First-principles data

1. (001)-oriented monoclinic Ca₆Ga₂O surface (P2₁/c), terminated by a half layer of O over 2 Ca: DFT (r2SCAN) scalar surface stress ½ Tr f (positive if tensile) -0.3 N/m
2. (101̄1)-oriented lambda-WFe₂ surface, terminated by a half layer of Fe over 2 Fe: DFT (r2SCAN) scalar surface stress ½ Tr f (positive if tensile) 3.5 N/m
3. LiPrGe2 (Pnma), (100) surface, ending in Li over Pr: DFT (r2SCAN) scalar surface stress ½ Tr f (positive if tensile) 0.2 N/m
4. (101̄)-oriented monoclinic Sc₃SiSe₂ surface (C2/c), terminated by Sc over ScSiSe₂: DFT (r2SCAN) scalar surface stress ½ Tr f (positive if tensile) 1.5 N/m